According to r2SCAN+SOC, the (100) facet of Ru2Rh3Pt4 (No. 12) (10.9 Å slab) (remark: doubtful: it includes the strain energy of another functional's geometry) has a γ_surf of 2.90 J/m^2.

At the r2SCAN+D3(BJ)-ATM level, the (100) facet of K2CdGeO4 (No. 82) (8.8 Å slab) shows a γ_surf of 0.70 J/m^2.

At the HSE12 level, the (10-10) facet of KGdTe2 (No. 166) (7.7 Å slab) (remark: doubtful: it includes the strain energy of another functional's geometry) shows a γ_surf of 0.61 J/m^2.

At the MS-PBEl level, the (0001) facet of Rb2HfCl6 (No. 148) (11.6 Å slab) (remark: doubtful: it includes the strain energy of another functional's geometry) shows a γ_surf of 0.02 J/m^2.

According to r2SCAN, the (010) surface of MgRh3In2 (Cmmm) (20.1 Å film) has a γ_surf of 1.62 J/m^2.

According to mBEEF, the (110) surface of CaYAuSn (F-43m) (7.8 Å film) (remark: doubtful: it includes the strain energy of another functional's geometry) has a γ_surf of 0.70 J/m^2.

According to PET-OMAD-S (machine-learned potential), the (010) facet of Sr2AgZn (No. 38) (4.5 Å slab) has a γ_surf of 0.47 J/m^2.

At the PET-OMAD-S (machine-learned potential) level, the (010) surface of MgTe2 (Pnnm) (14.1 Å film) shows a γ_surf of 0.32 J/m^2.

According to WC, the (100) facet of V4Pd (No. 69) (10.7 Å slab) (remark: doubtful: it includes the strain energy of another functional's geometry) has a γ_surf of 2.71 J/m^2.

At the PBEsol level, the (110) facet of La3Cu (No. 123) (7.7 Å slab) shows a γ_surf of 0.87 J/m^2.

At the r2SCAN level, the (100) surface of CrP2 (C2/m) (7.1 Å film) shows a γ_surf of 1.53 J/m^2.

At the MACE-MPA-0 (machine-learned potential) level, the (010) facet of Y3Pt2Si3 (No. 63) (10.3 Å slab) shows a γ_surf of 1.07 J/m^2.

According to LDA, the (10-10) facet of Ca4RhAg3 (No. 166) (4.4 Å slab) (remark: doubtful: it includes the strain energy of another functional's geometry) has a γ_surf of 1.01 J/m^2.

According to LDA, the (11-20) facet of V2Fe (No. 164) (8.1 Å slab) (remark: doubtful: it includes the strain energy of another functional's geometry) has a γ_surf of 3.26 J/m^2.

According to AM05, the (10-10) facet of Ti3Cu4Si2 (No. 189) (15.7 Å slab) (remark: doubtful: it includes the strain energy of another functional's geometry) has a γ_surf of 2.62 J/m^2.

At the r2SCAN level, the (110) facet of FePt2 (No. 139) (9.6 Å slab) shows a γ_surf of 2.24 J/m^2.